Computed values

Sr2IrAl (R3m) by r2SCAN -> magnetization M 0.00 μ_B/atom
Al2Te4O11 (P21/c) by r²SCAN+D4 -> bulk elastic modulus 65 GPa
InNbO4 (C2/m), neutral Nb vacancy, Nb-rich by r2SCAN -> E<sub>form</sub> 14.37 eV
rutile tin dioxide (P4<sub>2</sub>/mnm), (110) face by r2SCAN -> ionization energy 7.68 eV [observed: SnO2 (P42/mnm): ionisation energy = 8.6 eV]
Ca7PbMg24O32 (Fmmm) by r²SCAN0 -> calculated electronic band gap 5.07 eV
boron sulfide (B<sub>2</sub>S<sub>3</sub>) (P2<sub>1</sub>/c) by r²SCAN+rVV10 -> hole polaron level depth (ε<sub>pol</sub> − E<sub>VBM</sub>) 0.50 eV, E<sub>ST</sub>(h⁺) 0.082 eV
Rh<sub>3</sub>Sb<sub>2</sub> (P-6m2), (10-11) face by r2SCAN -> surface energy σ 1.17 J/m²
LuTiSi (P4/nmm), (001) surface by RPBE (remark: on (001), next to Lu and Si) -> RPBE activation energy for H<sub>2</sub> dissociation from the gas phase 0.429 eV, RPBE transition-state energy for H<sub>2</sub> dissociation 0.43 eV, DFT-RPBE energy of side-by-side H<sub>2</sub> dissociation products -0.09 eV